Calculated properties

compound & symmetry & case & functional & result \\
\hline
MnNiB2P2 & Pm & -2.4% biaxial strain in the (010) plane & DFT (PBEsol) & length of lattice vector a 4.382 angstrom; b 3.081 angstrom; unit cell dimension c 4.851 angstrom; calculated density 5.287 g/cc; mean nearest-neighbour distance 1.991 angstrom; min. P–1NN distance 1.925 angstrom \\
GeSi$_{5}$ & Pmma & pressurized to 4.5 GPa & DFT (PBE) & length of lattice vector a 11.53 angstrom; b 3.843 angstrom; unit cell dimension c 5.424 angstrom; calculated density 2.944 g/cc; mean nearest-neighbour distance 2.340 angstrom; min. Ge–1NN distance 2.378 angstrom \\
TaSiC$_{2}$ & R3m & - & DFT (PBE) & length of lattice vector a 3.214 angstrom; unit cell dimension c 16.70 angstrom; calculated density 7.773 g/cc; mean nearest-neighbour distance 1.971 angstrom \\
InGaSSe & P$\bar{6}$m2 & uniaxial strain ∥ [1$\bar{1}$00]: -3% & PBE+D3(BJ) & length of lattice vector a 3.730 angstrom; unit cell dimension c 16.21 angstrom; calculated density 4.930 g/cc; mean nearest-neighbour distance 2.488 angstrom; min. In–1NN distance 2.602 angstrom; longest In–neighbour distance in the first coordination sphere 2.776 angstrom \\